Simulation summary

initially unpassivated InP(110) with chlorine adsorbed to an areal density of 1.4 atoms/nm², reaction HCl(g) → Cl(surface) + 1/2 H2(g), surface area of 1.47 nm² per cell | r²SCAN+rVV10 (remark: this method missed its lab check on metals; a rebuilt layer, which a real surface needn't reach) | avg. reaction energy, zero to current coverage -0.83 eV
initially bare Ag(111), after adsorbing 4.6 S per nm², reaction H2S(g) → S(surface) + H2(g), 0.86 nm² cell | RPBE//r²SCAN+rVV10 (remark: r2SCAN+rVV10 missed its lab check; a rebuilt layer, which a real surface needn't reach) | avg. reaction energy, zero to current coverage 0.02 eV
AlN(0001), with three F for every four top Al atoms, after replacing 6.0 N per nm² by 3 F each, reaction N(surface) + 3 HF(g) → 3 F(surface) + NH3(g), 1.00 nm² cell | r²SCAN+rVV10 (remark: not checked against measurements; a rebuilt layer, which a real surface needn't reach; the polar slab has an unscreened field) | avg. reaction energy, zero to current coverage -4.50 eV | mean reaction energy between 4.0 nm⁻² and this coverage -4.07 eV
Ge(111), with one H on each top Ge atom, after adsorbing 4.8 H per nm², reaction H(g) → H(surface), 1.25 nm² cell | HSE06//r²SCAN+rVV10 (remark: r2SCAN+rVV10 missed its lab check on metals; a rebuilt layer, which a real surface needn't reach) | avg. reaction energy, zero to current coverage -2.05 eV
initially unpassivated ruthenium (10-10) surface with iodine adsorbed to an areal density of 13.1 atoms/nm², reaction 1/2 I2(g) → I(surface), surface area of 0.92 nm² per cell | r²SCAN+rVV10 (remark: this method missed its lab check; a rebuilt layer, which a real surface needn't reach; its electronic state is in doubt; r2SCAN+rVV10's magnetism here may be an artefact) | avg. reaction energy, zero to current coverage -1.36 eV | mean reaction energy between 8.7 nm⁻² and this coverage 0.13 eV
GaN(10-10) carrying 8.1 × 10¹⁴ HF cm⁻² on a termination of one NH2 per top Ga and one H per top N, reaction HF(g) → HF(surface, split or whole), surface area of 0.99 nm² per cell | r²SCAN+rVV10 (remark: not checked against measurements) | avg. reaction energy, zero to current coverage -1.38 eV | mean reaction energy between 6.1 nm⁻² and this coverage -1.24 eV
initially unpassivated tungsten (110) surface with iodine adsorbed to an areal density of 7.1 atoms/nm², reaction HI(g) → I(surface) + 1/2 H2(g), surface area of 0.85 nm² per cell | r²SCAN+rVV10 (remark: this method missed its lab check) | avg. reaction energy, zero to current coverage -2.25 eV
initially bare Si0.5Ge0.5(100)-p(2×2) with buckled dimers after adsorption of 13.1 F per nm², reaction 1/2 F2(g) → F(surface), surface area of 1.23 nm² per cell | RPBE//r²SCAN+rVV10 (remark: r2SCAN+rVV10 missed its lab check on metals; a rebuilt layer, which a real surface needn't reach; one random arrangement of the alloy) | mean reaction energy between 9.8 nm⁻² and this coverage -3.97 eV
restructured, hydroxylated tetragonal-phase SrTiO3(001) slab, SrO-terminated, with OH bridging pairs of Sr and lattice OH, with 1.7 HCl per square nanometre adsorbed, reaction HCl(g) → HCl(surface, split or whole), surface area of 1.21 nm² per cell | RPA@PBEsol//r²SCAN+rVV10 (remark: not checked against measurements; a rebuilt layer, which a real surface needn't reach) | avg. reaction energy, zero to current coverage -1.93 eV
initially bare rutile SnO2(110), after replacing 2.3 O per nm² by 2 Br each, reaction O(surface) + 2 HBr(g) → 2 Br(surface) + H2O(g), 1.29 nm² cell | rev-vdW-DF2//r²SCAN+rVV10 (remark: not checked against measurements; sensitive to the slab's thickness) | avg. reaction energy, zero to current coverage -2.16 eV | mean reaction energy between 1.6 nm⁻² and this coverage -2.00 eV
restructured amorphous InGaZnO4 surface bearing OH groups following uptake of 6.9 HCl per nm², reaction HCl(g) → HCl(surface, split or whole), surface area of 1.16 nm² per cell | rev-vdW-DF2//r²SCAN+rVV10 (remark: not checked against measurements; a rebuilt layer, which a real surface needn't reach; one patch of a glass that a learned potential made) | avg. reaction energy, zero to current coverage -1.33 eV | mean reaction energy between 5.2 nm⁻² and this coverage -1.03 eV
initially bare Mo(211), after adsorbing 1.0 Br per nm², reaction Br(g) → Br(surface), 0.97 nm² cell | r²SCAN+rVV10 (remark: this method missed its lab check; r2SCAN+rVV10's magnetism here may be an artefact) | avg. reaction energy, zero to current coverage -4.42 eV
initially unpassivated gold (100) surface with sulfur adsorbed to an areal density of 0.7 atoms/nm², reaction H2S(g) → S(surface) + H2(g), surface area of 1.34 nm² per cell | r²SCAN+rVV10 (remark: this method missed its lab check) | avg. reaction energy, zero to current coverage -0.67 eV
initially bare Nb(110), after adsorbing 19.6 F per nm², reaction 1/2 F2(g) → F(surface), 0.92 nm² cell | rev-vdW-DF2//r²SCAN+rVV10 (remark: r2SCAN+rVV10 missed its lab check; a rebuilt layer, which a real surface needn't reach) | avg. reaction energy, zero to current coverage -4.33 eV | mean reaction energy between 13.0 nm⁻² and this coverage -3.49 eV
initially unpassivated GaAs(110) with bromine adsorbed to an areal density of 3.0 atoms/nm², reaction 1/2 Br2(g) → Br(surface), surface area of 1.35 nm² per cell | HSE06//r²SCAN+rVV10 (remark: r2SCAN+rVV10 missed its lab check on metals; a rebuilt layer, which a real surface needn't reach) | avg. reaction energy, zero to current coverage -1.49 eV | mean reaction energy between 1.5 nm⁻² and this coverage -1.76 eV
H-passivated Si(110) (one H per top Si atom) in which 2.4 H/nm² have been swapped for I, reaction H(surface) + 1/2 I2(g) → I(surface) + 1/2 H2(g), surface area of 1.25 nm² per cell | rev-vdW-DF2//r²SCAN+rVV10 (remark: r2SCAN+rVV10 missed its lab check on metals) | avg. reaction energy, zero to current coverage -0.89 eV
4H-SiC(0001), with one H on each top Si atom, after replacing 9.2 H per nm² by Br, reaction H(surface) + HBr(g) → Br(surface) + H2(g), 0.98 nm² cell | HSE06//r²SCAN+rVV10 (remark: r2SCAN+rVV10 missed its lab check on metals; a rebuilt layer, which a real surface needn't reach; on the hexagonally stacked one of this polytype's two terraces) | avg. reaction energy, zero to current coverage -0.03 eV | mean reaction energy between 6.1 nm⁻² and this coverage 0.80 eV
Cl-adsorbed diamond(100) (θ = 7.9 Cl/nm², clean starting surface: 2×1, symmetric dimers), reaction HCl(g) → Cl(surface) + 1/2 H2(g), surface area of 1.01 nm² per cell | RPBE//r²SCAN+rVV10 (remark: r2SCAN+rVV10 missed its lab check on metals; r2SCAN+rVV10's magnetism here may be an artefact) | avg. reaction energy, zero to current coverage -0.62 eV
monoclinic WO3 with 2.8 S-for-O substitutions per nm² on its originally clean (001) facet, reaction O(surface) + 1/2 S2(g) → S(surface) + 1/2 O2(g), surface area of 1.08 nm² per cell | rev-vdW-DF2//r²SCAN+rVV10 (remark: not checked against measurements) | avg. reaction energy, zero to current coverage 1.74 eV
reconstruction of the clean β-phase Si3N4 (0001) face, decorated with 9.3 chlorine adatoms per nm², reaction 1/2 Cl2(g) → Cl(surface), surface area of 1.50 nm² per cell | r²SCAN+rVV10 (remark: not checked against measurements; a rebuilt layer, which a real surface needn't reach; its edge-sharing tetrahedra may be unusually reactive) | avg. reaction energy, zero to current coverage -1.77 eV | mean reaction energy between 5.3 nm⁻² and this coverage -0.89 eV
initially bare rutile GeO2(110), after replacing 0.9 O per nm² by 2 Cl each, reaction O(surface) + Cl2(g) → 2 Cl(surface) + 1/2 O2(g), 1.07 nm² cell | rev-vdW-DF2//r²SCAN+rVV10 (remark: not checked against measurements; sensitive to the slab's thickness) | avg. reaction energy, zero to current coverage -0.38 eV
initially unpassivated TiN(100) with iodine adsorbed to an areal density of 11.2 atoms/nm², reaction 1/2 I2(g) → I(surface), surface area of 0.71 nm² per cell | rev-vdW-DF2//r²SCAN+rVV10 (remark: not checked against measurements; a rebuilt layer, which a real surface needn't reach) | avg. reaction energy, zero to current coverage -0.84 eV | mean reaction energy between 8.4 nm⁻² and this coverage 0.23 eV
F-modified m-ZrO2(001) with 7.5 nm⁻² bridge-bonded F, after 2:1 F-for-O substitution of 2.8 O nm⁻², reaction O(surface) + 2 HF(g) → 2 F(surface) + H2O(g), surface area of 1.07 nm² per cell | (RPA+rSE)@PBEsol//r²SCAN+rVV10 (remark: not checked against measurements; a rebuilt layer, which a real surface needn't reach; rSE may overbind here) | avg. reaction energy, zero to current coverage -1.84 eV
HCl/Cu2O(111) (0.8 molecules nm⁻² adsorbed on the clean surface), reaction HCl(g) → HCl(surface, split or whole), surface area of 1.24 nm² per cell | r²SCAN+rVV10 (remark: not checked against measurements; a rebuilt layer, which a real surface needn't reach; its electronic state is in doubt) | avg. reaction energy, zero to current coverage -2.22 eV